Simulation summary

## Ba7F12Cl2 (P-6), Br substituting for Cl (18-fold site), 1 in 4
HSE06 hybrid DFT results
calculated largest gap near EF: 7.264 eV
calculated occupied-unoccupied gap: 7.264 eV

## MgCd2HgS4 (I-42m), Ag substituting for Mg, 1 in 4
AM05 results
calculated largest gap near EF: 0.812 eV
calculated occupied-unoccupied gap: 0.000 eV

## AgGeAsO5 (C2/c, no. 15), v_Ge×, 32-atom cell
HSE06 hybrid DFT results
remark: doubtful
calculated largest gap near EF: 1.522 eV

## CuGa3Al2O8 (Imm2, no. 44), N_O (next to 2 Al and 2 Ga), 1 in 16
GGA-PBEsol results
calculated largest gap near EF: 0.692 eV
calculated occupied-unoccupied gap: 0.000 eV